Simulation summary

1. one Cs atom on suspended single-layer 1H-WS2 with two adjacent S2 double vacancies, each an empty column: HSE06+rVV10 on r2SCAN+rVV10 geometries (remark: the same calculation in r2SCAN+rVV10 missed its lab check) binding energy (at its deepest site, against the free atom, positive if bound) 3.38 eV, energy relative to the free atom (at the transition state for passing through) 3.19 eV, energy relative to an adatom on the pristine sheet (at its deepest site) -1.74 eV, energy relative to an adatom on the pristine sheet (at the transition state for passing through) 4.83 eV